DFT results

formula; system; theory; remark; stable charge with the Fermi level at the VBM of 4H-SiC [e]; stable charge with the Fermi level at the CBM of 4H-SiC [e]
interstitial O near the SiO2/4H-SiC interfaces on both polar faces; 2.0 Å into the amorphous SiO2 from interface 2, the C face, (000-1), of 4H-SiC against SiO2, bonded to 1 O + 1 Si at charge 0, bonded to 2 Si at charge -2; hybrid DFT (HSE06); "one site in one model; shallow levels aren't counted; its rebonding leaves an atom further out short of a bond; its depth differs with its charge"; 0.00; -2